Relaxed structures from a DFT study of Ga on As's site near the interface of Al2O3 on cation-terminated In0.5Ga0.5As(001)

They can include metastable forms and reference structures, such as a clean host or a free molecule. Learned potentials proposed many of the starting structures, and made any amorphous part.

A periodic cell (Al116As95Ga57H4In56O196), relaxed in HSE06:
524
Lattice="11.849 11.7451 0 -11.849 11.7451 0 0.4268 0.5867 31.418" pbc="T T T"
Ga -2.765 3.157 0.041
In -5.329 5.66 0.013
In 0.479 11.854 0.045
In -5.302 17.384 0.015
O -3.984 10.584 0.123
O 7.859 10.587 0.131
In -11.359 11.841 0.092
Ga -2.752 14.886 0.093
Ga 2.688 3.301 0.237
Ga 2.663 15.062 0.227
In -0.436 6.629 0.268
In -0.443 18.377 0.283
In -5.706 11.804 0.46
In 6.131 11.793 0.467
Ga 2.9 9.163 0.815
Ga -2.88 9.276 0.837
Ga -8.925 9.167 0.858
Ga 8.947 9.271 0.866
As 4.401 4.744 1.509
As 4.387 16.517 1.508
As -1.58 4.717 1.638
As 7.652 13.594 1.594
As -4.193 13.551 1.663
As -1.593 16.472 1.664
As -4.305 7.462 1.757
As 1.55 7.463 1.814
As 7.496 7.457 1.768
As -10.148 13.404 1.836
As 1.678 13.414 1.813
As 1.535 19.231 1.841
As -1.293 10.774 1.873
As 10.498 10.808 1.939
As -7.409 10.63 2.018
As 4.411 10.601 1.986
In 5.97 15.053 3.023
In 0.087 3.254 3.093
In -5.912 15.021 3.073
In 0.051 14.969 3.103
Ga -2.932 6.075 3.241
Ga 3.114 6.07 3.183
Ga -2.815 12.105 3.226
Ga 3.109 17.844 3.191
In -5.833 8.965 3.283
In 6.019 9.014 3.342
In 0.093 9.109 3.296
Ga 8.962 12.246 3.263
Ga -2.957 17.84 3.259
In 0.06 20.872 3.327
Ga -8.83 12.085 3.417
Ga 2.996 12.056 3.353
Ga 7.875 10.43 4.487
As 1.713 4.631 4.635
As -4.199 10.533 4.632
As 4.451 13.577 4.631
As 1.696 16.377 4.624
As -1.468 1.894 4.698
As -4.309 4.634 4.688
As -7.497 7.602 4.736
As -1.526 7.576 4.679
As 4.346 7.577 4.705
As -7.367 13.551 4.72
As -1.523 13.59 4.71
As -4.314 16.37 4.697
As -1.555 19.334 4.711
As -10.16 10.537 4.803
As 1.689 10.537 4.789
In 0.124 6.122 6.107
Ga -2.871 9.073 6.141
In -5.796 11.994 6.128
In 0.05 12.055 6.148
In 0.107 17.873 6.111
In 0.047 0.314 6.162
Ga 3.06 3.219 6.172
Ga -2.861 3.26 6.157
In -5.851 6.143 6.158
In 5.995 6.148 6.159
Ga 3.032 9.039 6.194
Ga -8.806 9.082 6.245
Ga 8.944 9.11 6.232
Ga -2.911 14.972 6.194
Ga 3.041 14.975 6.162
In 5.855 12.216 6.313
As 1.691 1.743 7.631
As -1.49 4.7 7.631
As 4.417 4.681 7.645
As -4.249 7.62 7.621
As 4.444 10.493 7.647
As -7.402 10.563 7.643
As -1.518 10.553 7.615
As 7.697 13.45 7.638
As -4.241 13.462 7.649
As 1.693 13.48 7.622
As -1.493 16.425 7.623
As 4.423 16.412 7.635
As 1.667 7.587 7.653
As 10.393 10.532 7.673
As -4.227 19.316 7.656
As 1.677 19.321 7.65
In 0.093 3.206 9.099
Ga 3.055 6.131 9.107
Ga -2.858 6.166 9.081
In 6.054 9.038 9.132
In -5.835 9.079 9.113
In 0.061 9.076 9.083
Ga -8.787 12.024 9.101
Ga -2.869 12.002 9.112
Ga 3.053 12.016 9.1
Ga 9.036 11.955 9.148
In 0.088 14.946 9.098
In 6.028 14.942 9.09
In -5.834 14.952 9.101
Ga -2.853 17.871 9.112
Ga 3.058 17.872 9.108
In 0.111 20.809 9.132
As -4.214 4.682 10.546
As 1.665 10.541 10.546
As 1.667 4.697 10.572
As -1.501 7.601 10.583
As 4.429 7.578 10.582
As -4.23 10.531 10.582
As 7.626 10.522 10.598
As -10.154 10.55 10.572
As -7.428 13.495 10.575
As -1.49 13.466 10.581
As 4.43 13.482 10.562
As 10.367 13.476 10.591
As -4.223 16.416 10.574
As 1.671 16.433 10.568
As -1.489 19.331 10.59
As 4.435 19.322 10.575
Ga -2.846 3.228 12.026
Ga 3.04 3.23 12.011
Ga -2.881 9.044 12.045
Ga 3.016 9.043 11.983
In -5.795 12.05 12.026
In 6.057 12.044 12.032
Ga -2.849 14.965 12.031
Ga 3.043 14.971 12.004
Ga 3.031 20.788 11.995
In -5.793 6.138 12.064
In 6.057 6.14 12.075
In 0.099 6.152 12.082
Ga 8.981 9.028 12.054
In 0.097 12.001 12.069
In 11.955 11.997 12.075
In 0.106 17.887 12.091
As -7.432 10.515 13.376
As 4.405 10.515 13.367
As 1.664 1.815 13.495
As -1.478 4.655 13.547
As 4.426 4.662 13.494
As -1.521 10.495 13.504
As 10.331 10.494 13.505
As -4.215 13.545 13.501
As 1.665 13.556 13.487
As 7.633 13.552 13.495
As 4.43 16.403 13.488
As -4.191 7.575 13.579
As 1.671 7.645 13.557
As -1.476 16.392 13.552
As -4.191 19.321 13.588
As 1.679 19.385 13.559
Ga -8.762 12.019 14.774
Ga 3.083 12.018 14.773
Ga 3.064 6.124 14.947
In -5.847 9.137 14.894
In 5.996 9.14 14.89
Ga -2.851 12.037 14.908
Ga 8.998 12.038 14.903
Ga 3.067 17.865 14.948
In -5.865 14.947 15.003
In 5.983 14.946 15.004
In 0.094 3.228 15.094
Ga -2.818 6.069 15.079
In -0.029 9.004 15.062
In 0.096 14.968 15.096
Ga -2.816 17.809 15.082
In -0.025 20.746 15.061
As -10.244 10.71 16.226
As 1.601 10.712 16.229
As -4.391 10.764 16.316
As 7.454 10.768 16.311
As -7.323 13.231 16.342
As 4.525 13.229 16.34
As 4.511 7.575 16.383
As 4.513 19.317 16.384
As 1.769 4.708 16.495
As -1.469 13.35 16.494
As 10.379 13.353 16.49
As -4.202 16.291 16.534
As 7.648 16.292 16.532
As 1.772 16.45 16.495
As -1.446 7.449 16.681
As -1.445 19.194 16.681
Ga 2.907 9.06 17.417
Ga 2.909 20.804 17.417
Ga -3.081 9.114 17.504
Ga 8.765 9.114 17.497
Ga -8.764 14.662 17.642
Ga 3.084 14.659 17.642
In -5.426 6.451 17.802
In -5.428 18.197 17.802
In 0.423 0.513 18.014
In 0.42 12.257 18.023
Ga -2.973 14.572 18.013
Ga 8.877 14.572 18.011
O 1.541 8.006 18.164
O 1.542 19.752 18.164
In 0.504 6.198 18.306
In -5.748 12.144 18.289
In 6.101 12.145 18.289
In 0.504 17.943 18.307
O -4.456 8.163 18.396
O 7.39 8.165 18.392
O 1.633 2.133 18.592
O 1.633 13.877 18.593
O -3.992 13.245 18.935
O 7.86 13.244 18.931
H -2.204 3.718 19.029
O -7.499 15.087 18.955
O 4.35 15.085 18.954
H -2.205 15.463 19.031
O -9.003 10.022 19.094
O 2.846 10.021 19.095
O -3.075 10.163 19.123
O 8.774 10.163 19.117
O 3.392 6.027 19.523
O 3.391 17.769 19.52
Al 1.384 8.99 19.597
O -7.481 12.455 19.605
O 4.365 12.454 19.601
Al 1.383 20.738 19.596
O -6.091 10.264 19.674
O 5.759 10.266 19.673
O 0.743 4.633 19.763
Al 4.598 4.845 19.801
Al -4.603 9.302 19.76
Al 7.246 9.302 19.758
O 0.745 16.38 19.766
Al 4.597 16.588 19.799
O -5.763 17.584 19.79
O 6.085 17.583 19.788
O -0.31 21.098 19.85
O -0.308 9.353 19.851
O -0.184 11.781 19.942
O 11.669 11.779 19.932
Al 1.181 2.969 20.078
Al -1.631 10.646 20.133
Al 10.217 10.646 20.127
Al -7.778 10.797 20.148
Al 4.071 10.797 20.147
Al 1.181 14.715 20.078
O -0.03 6.967 20.465
O -0.034 18.713 20.466
Al -7.442 14.002 20.584
Al 4.408 13.999 20.582
O -0.349 2.508 20.829
Al -3.807 13.231 20.756
Al 8.045 13.229 20.752
O -0.352 14.257 20.822
O -5.543 13.964 20.907
O 6.308 13.959 20.899
Al 3.127 6.817 21.006
O 2.301 8.325 20.953
Al 3.126 18.564 21.001
O 2.299 20.073 20.952
O 2.63 2.942 21.093
O -2.247 12.241 21.119
O 9.606 12.24 21.111
O 2.631 14.687 21.093
Al 0.488 5.522 21.246
O -4.624 8.213 21.193
O 7.224 8.215 21.192
Al 0.485 17.269 21.249
Al -0.805 8.347 21.339
Al -0.808 20.094 21.337
Al -5.62 6.716 21.357
Al 6.229 6.718 21.358
O -2.225 9.535 21.405
O -7.065 15.776 21.384
O 4.786 15.773 21.382
O -2.228 21.286 21.403
O 8.604 14.846 21.5
O -3.248 14.851 21.501
Al -0.397 12.599 21.63
Al 11.459 12.59 21.618
O -8.626 10.632 21.798
O 3.225 10.629 21.797
Al -1.519 3.288 21.949
O -4.471 11.943 21.928
O 7.384 11.941 21.924
Al -1.52 15.037 21.942
Al -5.104 15.443 21.916
Al 6.744 15.437 21.909
O 2.15 5.665 21.993
O 4.585 6.933 21.986
O 2.149 17.415 21.994
O 4.583 18.678 21.982
O -0.857 4.915 22.231
O 4.344 12.945 22.172
O -7.508 12.951 22.176
O -0.86 16.662 22.235
O 6.967 17.187 22.349
Al 3.1 4.09 22.44
O -10.569 12.679 22.384
O 1.281 12.676 22.384
Al 3.097 15.836 22.439
O -4.888 17.193 22.358
O -1.917 7.394 22.469
Al -3.319 8.553 22.489
O 0.376 9.05 22.526
Al 2.192 9.258 22.468
O -1.921 19.143 22.465
Al -3.321 20.303 22.49
O 0.373 20.794 22.525
Al 2.189 21.005 22.468
Al -5.829 12.848 22.615
Al 6.023 12.84 22.613
Al -2.835 11.501 22.806
Al 9.022 11.497 22.8
Al -8.945 12.12 22.816
Al 2.906 12.117 22.815
O -0.95 11.439 23.016
O 10.906 11.438 23.004
O -0.808 14.066 23.246
O -0.807 2.335 23.264
O -5.288 14.448 23.363
O 6.566 14.441 23.354
Al -1.532 6.035 23.49
Al -1.543 17.785 23.49
O 1.642 3.751 23.612
O 2.918 8.104 23.626
O 1.633 15.499 23.605
O 2.916 19.854 23.626
O 4.19 4.763 23.699
O -3.267 9.964 23.655
O 8.587 9.967 23.657
O 4.184 16.51 23.695
Al 1.063 2.067 23.788
Al 3.845 6.569 23.808
O -4.215 7.689 23.827
O 7.635 7.699 23.829
Al -0.008 10.227 23.809
Al 1.072 13.811 23.785
Al 3.831 18.313 23.797
Al -0.01 21.971 23.809
Al -4.526 5.985 24.032
O -2.973 12.912 23.955
O 8.888 12.903 23.953
Al -4.552 17.747 24.047
O 1.826 10.335 24.058
O 1.82 22.077 24.061
O -2.861 5.178 24.238
O -2.874 16.938 24.243
O -0.061 6.36 24.44
O -5.643 12.215 24.38
O 6.215 12.209 24.379
O -9.024 13.03 24.359
O 2.829 13.041 24.354
O -0.073 18.113 24.441
Al -4.478 13.525 24.601
Al 7.382 13.518 24.587
Al 1.222 5.112 24.73
O 5.317 6.824 24.736
Al 1.207 16.862 24.72
O 5.297 18.561 24.736
Al -1.507 13.438 24.904
Al 10.339 13.442 24.92
Al -3.645 8.946 25.085
Al 2.433 8.983 25.084
Al 8.204 8.951 25.09
Al 2.426 20.724 25.087
O 0.269 1.462 25.237
O -0.792 9.562 25.232
O 0.27 13.212 25.23
Al -6.783 16.398 25.243
Al 5.063 16.435 25.243
O -5.024 16.536 25.244
O 6.826 16.546 25.239
O 2.651 17.697 25.241
O -0.797 21.314 25.235
O 2.666 5.946 25.253
O -5.468 9.554 25.386
O 6.385 9.56 25.402
O -2.342 7.573 25.54
O -2.349 19.323 25.554
Al -3.287 4.152 25.717
Al -0.415 7.774 25.696
Al -3.286 15.899 25.711
Al -0.424 19.525 25.704
O -1.581 3.374 25.804
O -1.584 15.117 25.779
Al -6.431 8.171 25.883
Al 5.427 8.172 25.901
Al -5.74 11.235 25.856
Al 6.116 11.243 25.868
Al -8.128 13.212 25.883
Al 3.723 13.235 25.88
O 7.871 14.272 26.04
O -7.2 14.776 25.963
O 4.64 14.807 25.966
O -3.983 14.274 26.061
O 1.277 8.314 26.197
O 3.756 8.773 26.203
O 1.269 20.069 26.208
O 3.75 20.51 26.207
O 1.068 4.313 26.312
O -2.069 12.254 26.278
O 9.777 12.264 26.298
O 1.053 16.069 26.304
O -7.243 11.814 26.54
O 4.616 11.845 26.542
O -3.23 9.709 26.677
O 8.623 9.715 26.681
Al -1.533 10.515 26.688
Al 10.312 10.52 26.693
Al 0.77 1.058 26.839
Al 0.764 12.812 26.838
O 4.56 5.358 26.902
O 4.54 17.135 26.902
Al 2.65 5.114 27.023
O -0.685 6.579 27.049
Al -2.447 6.67 27.045
Al 2.632 16.87 27.01
Al -0.392 3.673 27.1
O -5.27 7.497 27.085
O 6.606 7.473 27.077
O 0.272 11.193 27.053
O -9.426 13.238 27.123
O 2.419 13.25 27.115
Al -0.408 15.43 27.088
O -0.691 18.333 27.058
Al -2.454 18.415 27.059
O 0.273 22.934 27.066
O -3.126 5.076 27.245
O -4.874 12.063 27.205
O 6.981 12.07 27.223
O -3.1 16.802 27.254
Al -3.36 13.031 27.365
Al 8.483 13.063 27.388
Al 2.626 8.104 27.579
Al 2.623 19.854 27.589
Al -6.969 15.41 27.731
Al 4.86 15.442 27.732
O -0.266 2.073 27.879
O -0.271 13.835 27.867
O 1.944 6.464 27.979
Al -4.202 8.856 28.018
Al 7.657 8.857 28.024
O 1.938 18.216 27.978
Al 5.631 6.331 28.117
Al 5.6 18.109 28.128
O 3.131 3.816 28.209
O -1.004 9.472 28.204
O 3.112 15.577 28.201
O -1.005 21.213 28.207
Al 0.285 6.217 28.445
O -2.967 7.486 28.449
O 4.193 7.564 28.376
O -5.773 9.738 28.437
O 6.085 9.697 28.435
Al -6.411 12.111 28.352
Al 5.441 12.155 28.355
O 4.18 19.332 28.41
O -6.916 13.841 28.465
O 4.927 13.875 28.472
O -3.013 14.422 28.521
O 8.716 14.459 28.524
O -5.554 16.355 28.46
O 6.252 16.404 28.48
Al 0.28 17.971 28.453
O -2.967 19.229 28.471
Al 0.386 10.434 28.608
Al 0.396 22.155 28.608
O -0.065 4.505 28.689
O 1.984 9.544 28.656
Al 3.098 13.721 28.748
Al -3.812 15.966 28.713
Al 7.99 16.014 28.71
O -0.08 16.259 28.683
O 1.988 21.28 28.683
O -2.603 12.07 28.828
Al -8.743 13.703 28.758
O 9.264 12.11 28.859
O -8.113 11.906 29.142
O 3.738 11.924 29.132
Al -1.276 13.175 29.216
Al 10.654 13.113 29.252
Al -1.843 8.491 29.442
Al -6.637 8.592 29.422
Al 5.211 8.557 29.412
O -3.396 9.519 29.498
O 8.469 9.542 29.492
Al -1.842 20.245 29.459
O -5.655 7.143 29.748
O 6.18 7.097 29.747
O -0.391 7.201 29.672
Al 3.05 10.488 29.726
O -0.084 11.791 29.706
O -0.386 18.958 29.685
O -0.048 23.493 29.737
Al -8.804 10.483 29.762
Al -3.771 11.171 29.778
Al 8.087 11.19 29.786
O -5.319 12.046 29.837
O 6.525 12.044 29.837
O 1.736 2.119 29.914
O 1.738 13.888 29.909
Al 0.664 3.531 30.019
Al 0.648 15.287 30.012
O -3.528 4.809 30.418
O -3.518 16.482 30.429
O -0.945 2.682 30.548
O -7.652 9.392 30.585
O 4.183 9.379 30.552
O -0.951 14.436 30.559
H -7.699 14.962 30.689
H 4.148 15.011 30.687
O 1.515 4.628 31.075
O 1.493 16.393 31.067
O -1.404 8.807 31.17
O -9.688 10.78 31.249
O 2.137 10.776 31.2
O -1.411 20.559 31.191
